Simulation summary

FeSn2 (I4/mcm), (101) surface, 6.1 Å film by DFT (PBEsol) (remark: not the ground state) => electron work function 4.24 eV